Simulation summary

* ordered Cd$_{0.5}$Zn$_{0.5}$Se(11-20) slab (#160), 10.3 Å slab: HSE06@PBE ionization potential (IP) 6.25 eV
* ordered Ga$_{0.2}$Al$_{0.8}$As$_{0.8}$P$_{0.2}$ (#82): SevenNet-l3i5+D3(BJ) (machine-learned potential) ΔH$_f$ -0.45 eV/atom
* AlB$_3$N$_4$(11-20) slab (#156), 5.4 Å slab: revPBE+D3(BJ) electron affinity (EA) 2.88 eV
* HfPdSi(010) slab (#62), 9.7 Å slab: SCAN (remark: doubtful: it includes the strain energy of another functional's geometry) surface energy per unit area 2.49 J m-2